[PBEsol on rescaled r2SCAN geometries] Ni2Si (space group Pnma), Cl trapped at a vacancy of Ni, the lowest of the inequivalent Ni sites, Cl next to 8 Ni, one Si atom moved from its own site to a site of Ni (remark: not checked against measurements; the small cell strains the interstitial, raising its energy; includes the vacancy's move to another kind of site): binding energy of interstitial Cl to the vacancy (positive if they attract, without zero-point energy) = 2.30 eV, binding energy of interstitial Cl to the vacancy (positive if they attract, with zero-point energy from r2SCAN) = 2.31 eV
[PBEsol on rescaled r2SCAN geometries] Ti5Si3 (space group #193), one Cl atom captured by the Si monovacancy, Cl coordination: 9 Ti + 2 Si (remark: not checked against measurements): binding energy of interstitial Cl to the vacancy (positive if they attract, without zero-point energy) = 0.91 eV, binding energy of interstitial Cl to the vacancy (positive if they attract, with zero-point energy from r2SCAN) = 0.92 eV